Calculated properties

Task: estimate the DFT (r2SCAN) result for Ca2LaTaO6 [Pc].
Answer: electrons per atom (filled shells, O 2p) 5.0 and band centre from the valence band top (filled shells, O 2p) -1.63 eV

Task: estimate the DFT (r2SCAN) result for tetragonal FePd$_6$Ti [P4/mmm, no. 123].
Answer: nearest neighbours (Fe–Pd) 2.74 Å, nearest neighbours (Pd–Pd) 2.74 Å and nearest neighbours (Ti–Pd) 2.74 Å

Task: estimate the r2SCAN shifted to the HSE06 gap+SOC result for monoclinic HLi$_3$O$_4$Po [P2$_1$/m, no. 11].
Answer: refractive index at 589 nm (nearly perpendicular to the ab plane) 1.87, refractive index at 589 nm (along b) 1.96 and refractive index at 589 nm (at 5° from a) 1.96

Q: What does r2SCAN+U give for Mn2F7 [C2/m]?
A: The energy above hull is 30 meV/atom and the density is 3.37 g/cm³.

Q: What does r2SCAN+rVV10 give for CsRb3Au6S5 [P31m]?
A: The energy above hull is 12 meV/atom, the cohesive energy is 3.48 eV/atom, the density is 6.57 g/cm³ and the formation energy with spin-orbit coupling is -0.696 eV/atom.

Task: estimate the DFT (r2SCAN) result for monoclinic C$_3$Sc$_2$Ti$_2$ [C2/m, no. 12].
Answer: colour CIELAB (L*) 69, colour CIELAB (a*) 2, colour CIELAB (b*) 3 and colour CIELAB (C*) 4

Task: estimate the r2SCAN+U+rVV10 result for cubic Cl$_6$Cs$_2$Mo [Fm$\bar{3}$m, no. 225].
Answer: electrons per atom (filled shells, Cs 5p) 6.0, band centre from the valence band top (filled shells, Cs 5p) -6.35 eV, electrons per atom (filled shells, Mo 4d) 4.4, electrons per atom (filled shells, Cl 3p) 5.5 and band centre from the valence band top (filled shells, Cl 3p) -1.99 eV

Q: What does r2SCAN shifted to the HSE06 gap give for monoclinic Cl$_2$F$_4$Rb$_2$Ti [C2/m, no. 12]?
A: The refractive index at 589 nm (at 23° from c) is 1.59, the refractive index at 589 nm (along b) is 1.61 and the refractive index at 589 nm (at 20° from a) is 1.72.